Computed values

crystal & symmetry & system & functional & remark & result \\
\hline
bare Cu(111) & - & N atom (bonded to 2 O) of intact adsorbed NO2, coverage 1.14 per nm² & r2SCAN+rVV10 & - & N–O bond length 1.25 Å; perpendicular height above the outermost heavy atom of the adsorbate-free substrate 2.7 Å \\
α-quartz silicon dioxide & - & nitrogen in an interstitial position, C1-symmetric defect with net charge -1 & HSE06 at r2SCAN's lattice & - & d(N–O) at the defect 1.429 Å \\
monoclinic hafnia & P2$_1$/c, no. 14 & barium–nitrogen complex ($\mathrm{Ba_{Hf}}$–$\mathrm{N_{O}}$), net charge -1, oxygen site of coordination number 3, defect symmetry C1 & RPBE at r2SCAN's lattice & - & d(N–O) at the defect 1.511 Å \\
monoclinic gallium(III) oxide & - & nitrogen replacing oxygen, net charge +2, oxygen site of coordination number 3, defect symmetry C1 & RPBE at r2SCAN's lattice & - & d(N–O) at the defect 1.369 Å \\
clean (110) surface of RuAl & - & N atom (bonded to O and Co, and to 2 Ru and Al of the surface) of intact adsorbed Co(CO)3(NO), adsorbate coverage of 1.00 per nm² & r2SCAN+rVV10 & at best metastable, as a reacted form is lower & N–O bond length 1.29 Å; N–Co bond length 1.92 Å; shortest adsorbate–surface N–Ru distance 1.98 Å; longest N–Ru(surf) bond length 2.21 Å; d(N–Al_surf) 2.12 Å; perpendicular height above the outermost heavy atom of the adsorbate-free substrate 1.4 Å \\